Computed values

compound  space group  functional  remark  highest-frequency Γ mode without LO–TO splitting [1/cm]
Cu₄ZrTe₄  I4̄2m, tetragonal  PBEsol  without LO-TO splitting  253